{"formula": "hexagonal AgErSn", "sg": "P-62m", "xc": "SevenNet-l3i5 (machine-learned potential)", "energy of formation [eV per atom]": -0.56}
{"formula": "Pb4MgSe2Te3", "sg": "I4mm", "xc": "PBEsol", "energy of formation [eV per atom]": -0.50}
{"formula": "K2In", "sg": "P6/mmm", "xc": "rMS-RPBEl", "energy of formation [eV per atom]": 0.11}
{"formula": "tetragonal CaH4K2", "sg": "I4/mmm", "xc": "TPSS", "energy of formation [eV per atom]": -0.37}
{"formula": "Ti3SnC", "sg": "Pm-3m", "xc": "OFR2", "energy of formation [eV per atom]": -0.66}
{"formula": "monoclinic AgAuSSe2Si", "sg": "P2_1", "xc": "SG4", "remark": "doubtful: it includes the strain energy of another functional's geometry", "energy of formation [eV per atom]": -0.21}
{"formula": "rhombohedral Co3IrTa2", "sg": "R-3m", "xc": "PBEsol", "energy of formation [eV per atom]": -0.31}
{"formula": "tetragonal AsLa2P", "sg": "P4/mmm", "xc": "r2SCAN-L", "energy of formation [eV per atom]": -1.77}
{"formula": "Fe4CoAl2", "sg": "R-3m", "xc": "PBEsol", "energy of formation [eV per atom]": -0.27}
{"formula": "tetragonal In5RhSc", "sg": "P4/mmm", "xc": "MACE-MPA-0 (machine-learned potential)", "energy of formation [eV per atom]": -0.36}
{"formula": "cubic HfMoO6Sr2", "sg": "Fm-3m", "xc": "LDA", "energy of formation [eV per atom]": -3.37}
{"formula": "hexagonal Cr3SiU2", "sg": "P6_3/mmc", "xc": "PBEsol", "energy of formation [eV per atom]": -0.08}
{"formula": "tetragonal AsGeTa", "sg": "P4/nmm", "xc": "RPA@r2SCAN", "energy of formation [eV per atom]": -0.43}
{"formula": "orthorhombic CGe3Si2Zr2", "sg": "Cmm2", "xc": "SOGGA", "energy of formation [eV per atom]": 0.07}
{"formula": "rhombohedral Mn2MoN", "sg": "R3m", "xc": "PBEsol", "energy of formation [eV per atom]": -0.20}
{"formula": "triclinic Fe3HfSb2Ti", "sg": "P1", "xc": "r2SCAN", "energy of formation [eV per atom]": -0.21}
{"formula": "Cd3Hg2Se5", "sg": "Imm2", "xc": "PBEsol", "energy of formation [eV per atom]": -0.41}
{"formula": "rhombohedral MgO3V", "sg": "R-3", "case": "spins ferromagnetic", "xc": "PBEsol", "energy of formation [eV per atom]": -2.56}
{"formula": "tetragonal AuRuSc2", "sg": "P4_2/mmc", "xc": "PBEsol", "energy of formation [eV per atom]": -0.71}
{"formula": "NiCu4Ag4", "sg": "I4/mmm", "xc": "r2SCAN+rVV10", "remark": "doubtful: it includes the strain energy of another functional's geometry", "energy of formation [eV per atom]": 0.16}
{"formula": "BaCaBiF", "sg": "P4/nmm", "xc": "revTPSS", "remark": "doubtful: it includes the strain energy of another functional's geometry", "energy of formation [eV per atom]": -2.00}
{"formula": "trigonal Hf3S4Te4V", "sg": "P3m1", "xc": "rVV10", "energy of formation [eV per atom]": -1.08}
{"formula": "tetragonal BHf4N4Sn", "sg": "I4/m", "xc": "r2SCAN", "energy of formation [eV per atom]": -1.23}
{"formula": "MgHgSn2P4", "sg": "I-4", "xc": "PET-OMAD-S (machine-learned potential)", "energy of formation [eV per atom]": -0.14}
{"formula": "Mn16GaGe", "sg": "C2/m", "xc": "PET-OMat-S (machine-learned potential)", "energy of formation [eV per atom]": -0.03}
{"formula": "monoclinic H3PSe4", "sg": "Cm", "xc": "MACE-MPA-0+D3(BJ) (machine-learned potential)", "energy of formation [eV per atom]": -0.01}
{"formula": "monoclinic PdSi2", "sg": "C2/m", "xc": "LAK", "remark": "doubtful: it includes the strain energy of another functional's geometry", "energy of formation [eV per atom]": 0.09}
{"formula": "rhombohedral Bi6O8Te", "sg": "R-3", "xc": "MACE-MPA-0 (machine-learned potential)", "energy of formation [eV per atom]": -1.22}
{"formula": "Mg2Zr4CN", "sg": "P-3m1", "xc": "r2SCAN", "energy of formation [eV per atom]": -0.79}
{"formula": "tetragonal Co4InNi5", "sg": "P4/mmm", "xc": "PBEsol", "energy of formation [eV per atom]": 0.12}
{"formula": "trigonal CoH6K2Ni", "sg": "P-3m1", "xc": "r2SCAN", "energy of formation [eV per atom]": -0.23}
{"formula": "In2Al3AsSb4", "sg": "R3m", "xc": "revTPSS", "remark": "doubtful: it includes the strain energy of another functional's geometry", "energy of formation [eV per atom]": -0.10}